DFT results

Compound  Space group  System  Functional  Result
LiLuS2  R-3m, #166  As substituting for S (AsS), 1 in every 14 substituted  r²SCAN  lattice constant a 3.849 Å; lattice constant c 18.32 Å; mean distance from the doped site to its 6 nearest neighbours 2.779 Å; change in volume per atom 1.008 %
HfO4Sn  Pmmm, #47  Cl substituting for O (ClO) (next to 1 Hf and 2 Sn), dopant: Cl, 3.12%  r²SCAN  lattice constant a 3.228 Å; lattice constant b 6.787 Å; lattice constant c 6.960 Å; mean distance from the doped site to its 3 nearest neighbours 2.451 Å; change in volume per atom 2.925 %
Se2TeZn3  Cc, #9  As substituting for Te (AsTe), dopant: As, 25%  r²SCAN  lattice constant a 7.074 Å; lattice constant b 12.26 Å; lattice constant c 7.059 Å; mean distance from the doped site to its 4 nearest neighbours 2.409 Å; change in volume per atom -2.145 %
3R-CuO2Sc  -  Zn substituting for Cu (ZnCu), 1 in every 7 substituted  r²SCAN  lattice constant a 3.206 Å; lattice constant c 17.22 Å; mean distance from the doped site to its 2 nearest neighbours 1.965 Å; change in volume per atom 0.446 %